{"compound": "Sn2CdPbSe4", "space_group": "I4/mmm, no. 139", "method": "SCAN", "density of states within about 0.2 eV of the Fermi level [states/eV per atom]": 0.053}
{"compound": "GaIn4Au3Ba2", "space_group": "P-4m2, no. 115", "system": "ε_biax = -1.5% in the (100) plane", "method": "PBEsol", "density of states within about 0.2 eV of the Fermi level [states/eV per atom]": 0.515, "mean in-plane stress, positive in tension [GPa]": -1.663}
{"compound": "Cr3Si-type PtMo3", "system": "P = 20 GPa", "method": "HSE12s", "remark": "doubtful: the cells may be in different spin or electronic states, so their differences needn't come from the stated change", "density of states within about 0.2 eV of the Fermi level [states/eV per atom]": 0.612}
{"compound": "Zn4Sr2Ba", "space_group": "Immm, no. 71", "method": "PBEsol", "density of states within about 0.2 eV of the Fermi level [states/eV per atom]": 0.826}
{"compound": "Cd8Pt", "space_group": "I4/mmm, no. 139", "method": "HSE06", "density of states within about 0.2 eV of the Fermi level [states/eV per atom]": 0.300}
{"compound": "Sc2CoAs", "space_group": "Amm2", "system": "+2.4% biaxial strain in the (010) plane, other dimensions held", "method": "WC", "density of states within about 0.2 eV of the Fermi level [states/eV per atom]": 0.706, "mean Fermi velocity [10⁵ m/s]": 1.912}
{"compound": "NiMo2Nb", "space_group": "R-3m, no. 166", "method": "HSE06", "density of states within about 0.2 eV of the Fermi level [states/eV per atom]": 0.681, "mean Fermi velocity [10⁵ m/s]": 5.183}
{"compound": "GaTa2C", "space_group": "R-3m, no. 166", "method": "HSE06", "density of states within about 0.2 eV of the Fermi level [states/eV per atom]": 0.390, "mean Fermi velocity [10⁵ m/s]": 6.019}
{"compound": "IrRu7", "space_group": "P-6m2, no. 187", "method": "r²SCAN+rVV10", "density of states within about 0.2 eV of the Fermi level [states/eV per atom]": 0.745}
{"compound": "Ga2Al2NSb3", "space_group": "Cm", "method": "HSE12s", "density of states within about 0.2 eV of the Fermi level [states/eV per atom]": 0.103}
{"compound": "NiV2", "space_group": "I4/mmm, no. 139", "method": "rMS-RPBEl", "density of states within about 0.2 eV of the Fermi level [states/eV per atom]": 1.730, "mean Fermi velocity [10⁵ m/s]": 2.063}
{"compound": "AlZr4Mg3", "space_group": "P4/mmm, no. 123", "method": "r²SCAN", "density of states within about 0.2 eV of the Fermi level [states/eV per atom]": 0.657, "shear modulus (Hill average) [GPa]": 29.79, "Young's modulus (Hill average) [GPa]": 79.65, "elastic constant C11 [GPa]": 90.67, "elastic constant C12 [GPa]": 76.82, "elastic constant C13 [GPa]": 75.78}
{"compound": "Ag8Ni", "space_group": "I4/mmm, no. 139", "method": "r²SCAN", "density of states within about 0.2 eV of the Fermi level [states/eV per atom]": 0.312}
{"compound": "AgCuPd4", "space_group": "C2/m, no. 12", "system": "constrained to the Pd4CuIn lattice", "method": "BEEF-vdW", "density of states within about 0.2 eV of the Fermi level [states/eV per atom]": 1.496}
{"compound": "D019 Ir3Mo", "system": "+3% uniaxial deformation along [1-100], cell otherwise fixed", "method": "HSE06", "density of states within about 0.2 eV of the Fermi level [states/eV per atom]": 0.485, "energy relative to the unstrained cell [meV/atom]": 24.84, "uniaxial stress, positive in tension [GPa]": 18.23}
{"compound": "WVSSe3", "space_group": "P3m1", "method": "LDA", "density of states within about 0.2 eV of the Fermi level [states/eV per atom]": 0.545}